First-principles data

La2MnPd3P4 [P-4m2]; DFT (LDA) (remark: not the ground state); electronic density of states near the Fermi level (within about 0.2 eV): 0.512 states/eV per atom; spin polarisation of the electronic states near the Fermi level: -37.17 %; maximum local spin moment: 2.762 μ_B
triclinic C10HgMn2O10 [#2], at 4.5 GPa; r2SCAN+rVV10 (remark: doubtful); me*: 2.34 m_e
orthorhombic PdAu2 [#69]; PET-OMat-S (machine-learned potential); volume: 17 Å³/atom
1T-PtS2 [P-3m1]; r2SCAN+D3(BJ); VRH shear modulus G: 36.77 GPa; Hill-averaged Young's modulus: 89.09 GPa; elastic constant C11: 215.9 GPa; elastic constant C12: 64.60 GPa; elastic constant C13: 27.53 GPa